First-principles data

Q: What does DFT (HSE06) give for tetragonal manganese(II) oxide [I-4m2] (start: HSE06)?
A: The bandgap of the HSE06 calculation used as input to G0W0 is 1.74 eV.